crystal & case & functional & remark & result \\
\hline
a-GaZnO (Ga:Zn = 5:1) & Ga atom (with a share of the trapped electrons; neighbours O at 1.85, 1.90 and 1.92 Å; nearest metal Ga at 2.45 Å; 1.62 Å from the defect) at an O vacancy with one H 2.1 Å away (charge -1; as H on metal; the missing O was bonded to 3 Ga; the metals nearest to the vacant site are Ga at 1.5 Å, Ga at 1.6 Å, Ga at 2.1 Å, Ga at 3.2 Å and Zn at 3.3 Å) & HSE06 on r²SCAN geometries & such values missed their lab check; a learned potential made the glass; metals trap two of the electrons & C_Q(⁷¹Ga) -23.3 MHz; asymmetry η_Q of the quadrupole coupling tensor 0.72 \\
a-GaZnO (Ga:Zn = 1:1) & Ga atom (bonded to 4 O; 3.86 Å from the defect) at an O vacancy (charge +2; the missing O was bonded to 1 Ga and 2 Zn; nearest metals Zn at 1.9 Å, Ga at 2.4 Å, Zn at 2.4 Å, Ga at 2.7 Å and Zn at 2.8 Å) & r²SCAN & such values missed their lab check; a learned potential made the glass & C_Q(⁷¹Ga) 20.9 MHz; asymmetry η_Q of the quadrupole coupling tensor 0.37 \\
a-GaZnO (Ga:Zn = 1:5) & Ga atom (bonded to 4 O; 3.14 Å from the defect) at an O vacancy (charge +2; the missing O was bonded to 1 Ga and 2 Zn; nearest metals Zn at 2.0 Å, Zn at 2.7 Å, Ga at 2.7 Å, Zn at 2.8 Å and Zn at 3.0 Å) & LAK on r²SCAN geometries & such values missed their lab check; a learned potential made the glass; includes a lasting rearrangement of the glass & C_Q(⁷¹Ga) 14.9 MHz \\
amorphous In-Ga oxide (In:Ga = 2:1) & Ga atom (bonded to 5 O; to 4 O without the defect; 2.80 Å from the defect) at an O vacancy holding two H (charge 0; as two H on metals; the missing O was bonded to 2 In and 2 Ga; nearest metals In at 1.9 Å, Ga at 2.1 Å, In at 2.1 Å, Ga at 2.9 Å and Ga at 3.4 Å) & HSE06 on r²SCAN geometries & such values missed their lab check; a learned potential made the glass; includes a lasting rearrangement of the glass & C_Q(⁷¹Ga) 30.3 MHz \\